compound & symmetry & case & theory & remark & result \\
\hline
TiZr$_2$N & Immm & (100) face, 8.2 Å film & r2SCAN+SOC & - & calculated band-gap energy 0.00 eV \\
PdAuBi6 & R-3 & (11-20) surface, 3.5 Å film & r2SCAN & - & mean nearest-neighbour distance 2.785 angstrom; z$_{max}$ − z$_{min}$ of the slab's atomic positions 2.475 angstrom; separation of the closest pair of atoms 2.700 angstrom \\
TiAu2Cu & P4/mmm & (110) surface, 4.2 Å film & LDA+SOC & - & work function φ 4.83 eV \\
Mn$_3$C$_2$ & R-3c & (0001) face, 4.4 Å film & r2SCAN & - & surface energy 2.29 J m-2 \\
PdYBC & P4/nmm & (100) face, 11.1 Å film & r2SCAN & - & calculated band-gap energy 0.00 eV \\
CsCrP2S7 & C2 & - & r2SCAN+rVV10 & - & highest spin magnetic moment among all atomic sites 2.833 μ_B \\
MgBaAsF & P4/nmm & (100) face, 8.7 Å film & PBEsol & - & surface energy 0.78 J m-2 \\
Al$_2$NP & Pmc2$_1$ & C on the N site, 1 in 16 & MS0 & doubtful: it includes the strain energy of another functional's geometry & ΔE$_{sub}$ 3.21 eV \\
In4PAs2Sb & I-42m & (100) surface, 15.4 Å film & PBEsol & - & surface energy 0.85 J m-2 \\
Hf$_3$GeO$_8$ & P2/m & neutral Hf vacancy defect (site 2 of 2), 24-atom cell, from the pure elements & HSE06 & doubtful: it includes the strain energy of another functional's geometry & E$_f$ 18.10 eV \\
La$_2$C$_2$O & C2/c & (010) face, 8.6 Å film & LDA & - & DOS within ~0.2 eV of E$_F$ 0.251 states/eV per atom \\
Sn3AsTe2 & P-1 & P substituting for Te, 1 in 12 & PBEsol & - & ΔE$_{sub}$ 0.73 eV \\
TaMg$_2$N$_3$ & - & slab cut parallel to the (100) plane, about 10 Å thick ({11-20} on the underlying hexagonal axes) & HSE06 & - & E$_{vac}$ − E$_{CBM}$ 1.66 eV \\
Hf4ZrC5 & I4/m & (110) surface, 15.5 Å film & HSEsol & - & DOS within ~0.2 eV of E$_F$ 0.091 states/eV per atom \\
L12 Pt$_3$V & - & Mg on the Pt site, 4.17% Mg & r2SCAN & doubtful: the k-mesh, or the interpolation on it, may be too coarse & cell spin magnetic moment 11.81 μ_B \\
Sn$_2$AuPd$_9$ & P4/mmm & neutral Pd vacancy defect (site 2 of 4), 24-atom cell & PBEsol & - & DOS within ~0.4 eV of E$_F$ 0.789 states/eV per atom \\
Al$_{16}$Ir$_7$Ti$_6$ & Fm-3m & Pd on the Ir site (site 1 of 2), 1 in 7 & LAK & doubtful: it includes the strain energy of another functional's geometry & ΔE$_{sub}$ 0.80 eV \\
CsCl-type AlCo & - & B on the Al site, 3.12% B & r2SCAN & - & unit-cell parameter a 2.813 angstrom; average nearest-neighbor distance at the 8-coordinate dopant site 2.323 angstrom; volume change per atom -1.047 % \\
V6Au & R-3 & - & AM05 & - & DOS within ~0.2 eV of E$_F$ 0.967 states/eV per atom \\
ScY$_2$Mg & P4mm & (110) face, 14.9 Å film & PBEsol & - & DOS within ~0.2 eV of E$_F$ 1.574 states/eV per atom \\
Mo4S7Te & P3m1 & neutral S vacancy (site 1 of 7), 36-atom cell, from the pure elements & rev-vdW-DF2 & doubtful: it includes the strain energy of another functional's geometry & E$_f$ 3.35 eV \\
Sc$_3$Sb$_2$Te & - & slab cut parallel to the (010) plane, about 12 Å thick ({110} on the underlying cubic axes), with Nb for the outermost Sb & PBEsol & - & mean nearest-neighbour distance 2.894 angstrom; separation of the outermost nuclei along the surface normal 11.12 angstrom; separation between a replacement atom and the closest atom in the rest of the thin film 2.997 angstrom \\
NbCr6Sn3Ge3 & P3m1 & - & MACE-MPA-0 (machine-learned potential) & - & compression modulus 129 GPa \\
Zn$_2$AgMg & I-4m2 & neutral Ag-on-Mg antisite defect, 32-atom cell & HSE12 & - & DOS within ~0.4 eV of E$_F$ 0.185 states/eV per atom \\
Al$_2$O$_3$ & Pm & N on the O site (site 8 of 9), 1 in 18 & r2SCAN+D3(BJ) & - & cell spin magnetic moment 1 μ_B; highest spin magnetic moment among all atomic sites 0.637 μ_B \\
Zn2PN3 & Cm & Te substituting for Zn, 1 in 12 & r2SCAN & - & unit-cell parameter a 5.542 angstrom; lattice parameter b 9.466 angstrom; cell parameter along the c axis 4.968 angstrom; average nearest-neighbor distance at the 4-coordinate dopant site 2.366 angstrom; volume change per atom 3.982 % \\
InGeI$_3$ & Cmcm & (110) face, 16.5 Å film & r2SCAN & - & ionisation energy 5.79 eV \\
ThZr2O6 & C2/m & - & SevenNet-0 (machine-learned potential) & - & volume 15.1 Å³ per atom \\
SnSi5 & P3m1 & Ge substituting for Si (site 5 of 10), 1 in 30 & LAK & - & DOS within ~0.4 eV of E$_F$ 0.058 states/eV per atom \\
TiRb$_2$Cl$_4$Br$_2$ & I4/mmm & (100) face, 10.7 Å film & PET-OMat-S (machine-learned potential) & - & surface energy 0.06 J m-2 \\
RhFeTa$_4$ & - & slab cut parallel to the (101) plane, about 8 Å thick, with Ru for the outermost Fe & PBEsol & - & DOS within ~0.2 eV of E$_F$ 1.141 states/eV per atom \\
Cd$_2$Mg$_2$S$_3$Te & P3m1 & (11-20) face, 8.4 Å film & HSE06 & - & E$_{vac}$ − E$_{CBM}$ 3.40 eV \\